DFT results

| formula | symmetry | system | theory | remark | result | expt. |
|---|---|---|---|---|---|---|
| 1T-TiSe2 | P-3m1 | - | PBEsol | - | density of states N(E) averaged over approximately EF ± 0.2 eV 0.319 states/eV per atom; mean carrier speed at the Fermi energy 4.284 10⁵ m/s | - |
| Cd₃MgZn₂O₆ | P31m | (101̄0) surface, film thickness 5.1 Å | r²SCAN+D4 | doubtful: it includes the strain energy of another functional's geometry | surface energy σ 1.0 J m-2 | - |
| Li3N | P6/mmm | - | PBEsol | - | length of lattice vector a 3.610 Å; c lattice constant 3.849 Å; crystal density 1.332 g cm⁻³; mean distance to the closest neighbouring atom 2.004 Å; N–neighbour distance averaged over the 8 closest atoms 2.044 Å | a = 3.66, c = 3.88 Å (C32 type (approximately)), density 1.27 g/cm³ (hexagonal, 298 K) |
| ordered AlAs₀.₂₅Sb₀.₇₅ | Cm | V_Al× center (site 4 of 4), 32-atom supercell | PBE+D3 | doubtful | net spin magnetic moment per cell 0.127 μB; maximum local spin moment 0.041 μB | - |
| eta-TiNi3 | P63/mmc | (0001) surface, 6.2 Å film | PBE | - | surface energy σ 2.2 J m-2 | - |
| Ba2LiOsO6 | Fm-3m | neutral O vacancy, 30-atom cell, from the pure elements | SevenNet-l3i5 (machine-learned potential) | - | ΔEf 2.4 eV | - |
| HfNb₃S₈ | P3̄m1 | nanosheet, layer number N = 1 | PBE+D3(BJ) | - | energy of cleavage 0.5 J m-2 | - |
| CsRbSnCl₆ | F4̄3m | V_Rb× center, 36-atom supercell | PBEsol | - | net spin magnetic moment per cell 0.991 μB; maximum local spin moment 0.034 μB | - |
| delafossite CuRhO₂ | R3̄m | (101̄0) surface, film thickness 4.5 Å | PBEsol | - | WF 5.6 eV | - |
| NbMoCN | P6₃mc | (112̄0) surface, film thickness 7.3 Å | PBE | - | density of states N(E) averaged over approximately EF ± 0.2 eV 0.665 states/eV per atom | - |
| GeSi₅ | Imm2 | (100) surface, 5.8 Å layer with hydrogen surface passivation | PBEsol | - | electron affinity (EA) 3.3 eV | - |
| Li₆VBr₂Cl₆ | Fm3̄m | - | r²SCAN | - | magnetic moment 0.2 Bohr magnetons per atom | - |
| sulvanite Cu3NbS4 | P-43m | Pb substituting for Cu, 1 in 12 | r²SCAN | - | net spin magnetic moment per cell 1 μB; maximum local spin moment 0.329 μB | - |
| AlIn₅P₅As | P1 | - | PET-OMAD-S (machine-learned potential) | - | bulk modulus B0 65 GPa | - |
| Fe | Fm3̄m | - | PBEsol | - | magnetic moment 0.0 Bohr magnetons per atom | Fe (Im-3m): saturation moment per atom 2.22 μB (from saturation magnetisation) |
| ZrWGe2Si2 | Amm2 | (010) surface, 7.1 Å film | r²SCAN+D3(BJ) | doubtful: it includes the strain energy of another functional's geometry | surface energy σ 1.9 J m-2 | - |
| CrF3 | R-3c | - | PBEsol | - | magnetic moment 0.8 Bohr magnetons per atom | - |
| MgSn3O4 | Pmm2 | - | LDA | - | harmonic mean of the directional hole effective masses 0.633 mₑ | - |
| phenacite-type Ge₃N₄ | - | V_Ge× center, supercell of 28 atoms, under germanium-rich conditions | LDA | - | ΔEf 10.0 eV | - |
| InP3O9 | Cc | - | HSE06@PBE | - | calculated E_gap 6.3 eV | InP3O9 (phase not stated): band gap 5.6 eV |
| CsCl-type RuTi | - | (110) surface, film thickness 4.3 Å | r²SCAN | doubtful | WF 4.4 eV | - |
| NbWSe4 | P-6m2 | neutral Se vacancy (next to 3 Nb), 24-atom cell | rev-vdW-DF2 | - | average nearest-neighbor outward relaxation at the defect site 0.171 Å; max. displacement of host atoms 0.320 Å | - |
| VHf2NbO8 | I-4 | - | AM05 | - | maximum local spin moment 1.765 μB | - |
| rocksalt NaH | - | Sn_Na center, 1/16 substitution | optB88-vdW | - | net spin magnetic moment per cell 0.999 μB; maximum local spin moment 0.224 μB | - |